Computed values

Formula; Space group; Functional; Energy relative to the composition-weighted average of Pb4CdSe2Te3 and Pb4CdS2Te3 in their Cm forms [meV per atom]
Cd1 Pb4 S1 Se1 Te3; Cm; PBEsol; 2.909